First-principles data

We ran HSE06 on r²SCAN+rVV10 geometries on Be-alloyed rock-salt MgO containing 4 Be in place of Mg per 16 formula units (disorder modeled by one quasirandom supercell at zero stress) (remark: not checked against measurements) and found that its formation energy from 0.75 MgO (rock salt) + 0.25 BeO (wurtzite) is 290.7 meV per formula unit.